We ran harmonic transition-state theory on rev-vdW-DF2 on the reaction SiH2(CH3)2* → SiH(CH3)2* + H* on Mo(110) (remark: this method missed its lab check on barriers; it probably has a faster way to split) and found that its log10 of the forward rate constant in s⁻¹ at 200 °C is 12.7, its log10 of the forward rate constant in s⁻¹ at 300 °C is 12.7, its log10 of the forward rate constant in s⁻¹ at 400 °C is 12.7, its log10 of the reverse rate constant in s⁻¹ at 300 °C, per site at unit coverages is 10.3 and its log₁₀ of the surface reaction probability per collision from the gas phase at 300 °C is 0.0.

We ran harmonic transition-state theory on r²SCAN+rVV10//rev-vdW-DF2 on scission of surface-bound CHC into surface-bound CH and a carbon adatom on the Al termination of Al₃Ta(110) (remark: the same calculation in rev-vdW-DF2 missed its lab check on barriers; the saddle has no imaginary mode on a rigid slab) and found that its log10 of the forward rate constant in s⁻¹ at 200 °C is 0.0, its log10 of the forward rate constant in s⁻¹ at 300 °C is 2.3, its log10 of the forward rate constant in s⁻¹ at 400 °C is 3.9 and its log10 of the reverse rate constant in s⁻¹ at 300 °C, per site at unit coverages is 9.6.

When the elementary step *Ru(tmm)(CO) → *Ru(CO) + *tmm over Ru(101̄1) (tmm: trimethylenemethane) is calculated with harmonic transition-state theory on r²SCAN+rVV10//rev-vdW-DF2 (remark: the same calculation in rev-vdW-DF2 missed its lab check on barriers; no saddle was found on the path), the log10 of the forward rate constant in s⁻¹ at 200 °C is 6.5, the log10 of the forward rate constant in s⁻¹ at 300 °C is 7.8, the log10 of the forward rate constant in s⁻¹ at 400 °C is 8.7 and the log10 of the reverse rate constant in s⁻¹ at 300 °C, per site at unit coverages is 6.4.

When the H-transfer step from adsorbed N₂H₄ to the Cu(111) surface, N₂H₄* → NH₂NH* + H* is calculated with harmonic transition-state theory on RPBE//rev-vdW-DF2, the log10 of the forward rate constant in s⁻¹ at 200 °C is -2.0, the log10 of the forward rate constant in s⁻¹ at 300 °C is 0.4, the log10 of the forward rate constant in s⁻¹ at 400 °C is 2.2, the log10 of the reverse rate constant in s⁻¹ at 300 °C, per site at unit coverages is 4.6 and the log₁₀ of the surface reaction probability per collision from the gas phase at 300 °C is -14.1.